hydroxylated α-Al2O3(0001) slab carrying 15.3 bridging OH groups per square nanometer of surface, Zr atom (in C9H24N3Zr; bonded to 3 N, and to 3 O of the surface) of the adsorbed product of the step O-H* + Zr(NEtMe)4 → O-Zr(NEtMe)3* + HNEtMe, coverage 0.73 per nm² by r2SCAN ΔSCF on r2SCAN+rVV10 geometries (remark: its lab check passed, but had no case like this; its calibration, in a metal, may not carry over; the product may have lower forms; less sure for a transition metal in a compound) → Zr 3d5/2 core ionization energy (relative to the vacuum level of the surface with no adsorbate, calibrated using one experimental peak) 184.42 eV
unsupported (100) nanosheet comprising 6 cationic layers of orthorhombic Pca21-HfO2, polar axis c, 1×2 cell, bare, doped with 2 Sc for Hf and 1 O vacancy per 51 Å² cell, dopants in the outermost cation layer by r2SCAN+rVV10 (remark: not checked against measurements) → mean doping-induced bond-vector change in cation layer 1 from the dopant-side face 0.52 Å, mean doping-induced bond-vector change in cation layer 2 from the dopant-side face 0.12 Å, mean doping-induced bond-vector change in cation layer 3 from the dopant-side face 0.03 Å, mean doping-induced bond-vector change in cation layer 4 from the dopant-side face 0.01 Å, mean doping-induced bond-vector change in cation layer 5 from the dopant-side face 0.01 Å, mean doping-induced bond-vector change in cation layer 6 from the dopant-side face 0.00 Å
a-In-Zn-O (cation ratio In:Zn = 1:3), Zn atom (bonded to 4 O at 1.88 to 2.13 Å), defect-free, quenched sample 5 by r²SCAN (remark: such values missed their lab check; a learned potential made the glass) → ⁶⁷Zn NMR quadrupolar coupling parameter C_Q 25.6 MHz, electric-field-gradient (EFG) asymmetry η 0.67
adsorbed Ti(C6H6)2 on the silicon-terminated (111) surface of C54-phase TiSi2 already bearing 13.2 hydrogen adatoms per square nanometer, 1.82 nm² cell by r2SCAN+rVV10//rev-vdW-DF2 (remark: the same calculation in rev-vdW-DF2 missed its lab check on clean surfaces; the surface itself rearranges; the layer rearranges into a lower form than its reference; the layer has a lower arrangement that the search missed; the search may have missed a lower arrangement of the layer; may include a further rebuilding of the surface; it binds differently on the clean surface) → adsorption energy penalty vs. the clean surface (positive = weaker binding) 0.37 eV
a-In-Zn-O (cation ratio In:Zn = 1:5), O atom (neighbours Zn at 1.91 Å (which has 3 O), Zn at 1.98 Å (4 O), Zn at 2.05 Å (4 O), In at 2.27 Å (5 O); 1.65 Å from the defect) at an O vacancy (charge +2; the missing O was bonded to 4 Zn; nearest metals Zn at 1.9 Å, Zn at 2.2 Å, Zn at 2.5 Å, Zn at 2.5 Å and Zn at 3.3 Å), 1 eV broadening, energy scale calibrated to ZnO's measured peak by LAK with a full core hole on r2SCAN geometries (remark: not checked against measurements; a learned potential made the glass) → X-ray absorption cross-section σ at O K-edge peak 1 of 3 1.17 Mb, O K-edge XANES peak height (absolute cross section, 2nd of 3 peaks) 0.66 Mb, oxygen K-edge X-ray absorption cross section at peak 3 of 3 0.45 Mb
reaction W(C6H6)2(g) + 15/2 O2(g) → W(s) + C6H6(g) + 6 CO2(g) + 3 H2O(g) by ωB97M(2) with measured sublimation enthalpies (remark: the same calculation in ωB97M-V missed its lab check) → reaction enthalpy at 298 K -33.98 eV
gaseous Sb(NHMe)3, name: tris(methylamido)antimony by CCSD(T)//ωB97X-D3(BJ) (remark: not checked against measurements) → vertical ionization energy 8.14 eV, adiabatic ionization energy (AIE) 7.63 eV
WC (tungsten carbide) (P-6m2), B diffusing interstitially, on the way B takes a site of C and pushes that atom out, in the fastest direction, within the (001) plane by PBEsol + harmonic transition-state theory on rescaled r2SCAN geometries and vibrations (remark: not checked against measurements; a lower path may have been missed) → log10 of the diffusion coefficient in m²/s at 100 °C -64.6, log10 of the diffusion coefficient in m²/s at 400 °C -38.5, log10 of the diffusion coefficient in m²/s at 800 °C -26.4, diffusion E_a (local Arrhenius slope, 400 °C) 4.34 eV, common logarithm of the diffusion frequency factor D₀ in m²/s at 400 °C -6.0
Ru (P63/mmc), Mo-F pair (Mo on Ru's site and F off-centre on a vacant Ru site), 96-site supercell, 3.54 Å apart, on lattice sites 4.27 Å apart, sharing 3 host neighbours, F beside 3 Ru by r²SCAN → relaxation volume difference ΔΩ_rel (pair minus sum of isolated defects) 0.0 Å³, maximum host-atom displacement 0.06 Å, Mo Bader charge 0.81 e, d_min(Mo-Ru) 2.65 Å, displacement of Mo from the ideal lattice site 0.01 Å, F Bader charge -0.67 e
single Pt adatom at a close-packed step of Ag(100) by r2SCAN+rVV10 (remark: this method missed its lab check on barriers; the adatom is metastable, as it's lower once it enters or rearranges the surface) → migration barrier on the upper terrace, by hopping 1.095 eV, ledge diffusion barrier, hopping at the foot of the step 0.588 eV, step-down diffusion barrier via the hopping mechanism, relative to the upper-edge site 1.529 eV, Ehrlich–Schwoebel barrier for hopping (step-descent saddle energy minus terrace saddle energy) 0.447 eV, step-descent barrier by exchange, from the upper step edge 0.349 eV, Ehrlich–Schwoebel barrier for exchange (step-descent saddle energy minus terrace saddle energy) -0.733 eV
gas-phase dissociative electron attachment e⁻ + BMe3(OMe2) → BMe2(OMe2) + CH3⁻ by CCSD(T)//ωB97X-D3(BJ) (remark: not checked against measurements) → 0 K thermochemical threshold energy 4.16 eV
Si(100)-(2×1) with one NH2 and one H on each dimer (NH2 all on the same side of the row) and adsorbed XeF2, coverage 0.85 per nm², reacted: split into Xe (unbound) and 2 × F (on Si), 2 Xe-F bonds opened by r2SCAN+rVV10 (remark: not checked against measurements; other products may be lower) → E_ads for reactive adsorption from the gas phase (negative if exothermic) -6.95 eV
clean (110) surface of GaP, etch step *PH + HCl(g) → Cl (on 1 Ga) + *PH-H (HCl splitting its H-Cl bond; once the site has reacted with 1 HCl), 1.25 nm² cell by transition-state theory on ωB97M-V//r2SCAN+rVV10 (remark: not checked against measurements) → log10 of the rate per empty site in s⁻¹ for gas-phase reactant at 1 Torr crossing the barrier at 250 °C -0.4, log10 of the rate per empty site in s⁻¹ for gas-phase reactant at 1 Torr crossing the barrier at 600 °C 1.0, base-10 logarithm of the forward rate constant in s⁻¹ at 25 °C, with the adsorbed state as the initial state -4.3, base-10 logarithm of the forward rate constant in s⁻¹ at 250 °C, with the adsorbed state as the initial state 3.2, base-10 logarithm of the forward rate constant in s⁻¹ at 600 °C, with the adsorbed state as the initial state 7.3
1L WS2, etch step O3(g) → O (on 1 S) + O2 (near the surface, with no covalent bond to it) (O3 breaking its O-O bond), 1.39 nm² cell by r2SCAN+rVV10 → O–O distance at the saddle point, bond broken by the reaction 1.59 Å, ω_imag at the TS, lower bound on its absolute value 517 cm⁻¹
amorphous indium gallium zinc oxide with an atomic ratio of In:Ga:Zn = 3:1:1, O atom (bonded to 2 In and 2 Ga; 3.14 Å from the defect) at an O vacancy (charge +2; the missing O was bonded to 1 In, 1 Ga and 1 Zn; nearest metals In at 2.1 Å, Ga at 2.1 Å, Zn at 2.4 Å, In at 3.2 Å and Ga at 3.3 Å) by LAK on r2SCAN geometries (remark: such values missed their lab check; a learned potential made the glass) → ¹⁷O NMR quadrupolar coupling parameter C_Q -1.96 MHz
Pb2ZrTiO6 (R3m), Ga on Ti's site by r²SCAN → Q_Bader(Ga), q = +1 2.03 e